First-principles data

At the GFN1-xTB (tight binding) level, Cu<sub>2</sub>HgCl<sub>3</sub>I (space group P1) shows a polycrystalline shear modulus in the Voigt-Reuss-Hill approximation of 8.44 GPa, a Young's modulus (Voigt–Reuss–Hill average) of 22.05 GPa, a maximum zone-centre vibrational frequency of the computational cell of 252.0 1/cm, an isotropic Poisson ratio (VRH) of 0.306, a polycrystalline P-wave velocity of 2.497 km s⁻¹ and a transverse acoustic velocity v<sub>T</sub> in polycrystalline form of 1.319 km s⁻¹.
At the SevenNet-l3i5 (machine-learned potential) level, K6O2Te (space group P-31m) shows a polycrystalline shear modulus in the Voigt-Reuss-Hill approximation of 9.37 GPa, a Young's modulus (Voigt–Reuss–Hill average) of 24.87 GPa, an elastic tensor component C<sub>11</sub> of 40.06 GPa, an elastic tensor component C<sub>12</sub> of 20.41 GPa, an elastic tensor component C<sub>13</sub> of 16.40 GPa and an elastic tensor component C<sub>33</sub> of 31.64 GPa.